Calculated properties

| compound | symmetry | system | method | remark | result | experiment |
|---|---|---|---|---|---|---|
| GaBP$_2$ | R3m, no. 160 | - | PBEsol | - | harmonic average of the effective mass of holes over crystal directions 0.258 m_0; Voigt–Reuss–Hill shear modulus 80.80 GPa; Hill-averaged Young's modulus 195.2 GPa; C$_{11}$ 212.8 GPa; C$_{12}$ 51.56 GPa | - |
| YAl4N5 | R-3m | - | PBEsol | - | harmonic average of the effective mass of holes over crystal directions 0.431 m_0 | - |
| GeZnO$_2$ | P3m1, no. 156 | fixed CdZnO$_2$ cell | PBE | - | harmonic average of the effective mass of holes over crystal directions 1.206 m_0; C$_{11}$ 103.2 GPa; C$_{12}$ 75.52 GPa; C$_{13}$ 86.86 GPa; C$_{33}$ 99.25 GPa | - |
| GeZr$_2$SiO$_8$ | Cmm2, no. 35 | - | PBE | - | harmonic average of the effective mass of holes over crystal directions 2.169 m_0 | - |
| enargite-type Cu$_3$PS$_4$ | - | - | PBEsol | doubtful | harmonic average of the effective mass of holes over crystal directions 0.677 m_0 | - |
| ScInN2 | C2/m | -1.5% biaxial strain in the (001) plane | PBEsol | - | harmonic average of the effective mass of holes over crystal directions 0.528 m_0; elastic strain energy 6.476 meV/atom; mean in-plane normal stress in the tension-positive convention -6.001 GPa | - |
| ordered Ge$_{0.2}$Si$_{0.8}$C | R3m, no. 160 | fixed SnSi$_4$C$_5$ cell | PBEsol | - | harmonic average of the effective mass of holes over crystal directions 0.552 m_0 | - |
| TiO$_2$ (titanium oxide) | P3$_2$21, no. 154 | ε$_{biax}$ = -1.2% in the (11-20) plane | r²SCAN | doubtful | harmonic average of the effective mass of holes over crystal directions 1.699 m_0 | unstrained TiO2 (anatase, I41/amd): hole mass 0.8 m_e |
| WMo3S8 | - | sheet, +4.5% uniaxial strain along a shortest lattice vector | PBEsol | - | harmonic average of the effective mass of holes over crystal directions 2.441 m_0; elastic strain energy 21.02 meV/atom; uniaxial membrane stress (negative in compression) 5.074 N/m | - |
| ordered Mg$_{0.125}$Zn$_{0.875}$O | Pm, no. 6 | ε$_{biax}$ = +0.8% in the (010) plane | PBE | - | harmonic average of the effective mass of holes over crystal directions 0.529 m_0; elastic strain energy 0.779 meV/atom; mean in-plane normal stress in the tension-positive convention 1.449 GPa | - |
| NaO$_3$F | P2$_1$3, no. 198 | - | revPBE | - | harmonic average of the effective mass of holes over crystal directions 5.535 m_0 | - |
| Sn$_4$Ge$_4$Se$_7$Te | Pm, no. 6 | - | rVV10 | - | harmonic average of the effective mass of holes over crystal directions 0.467 m_0 | - |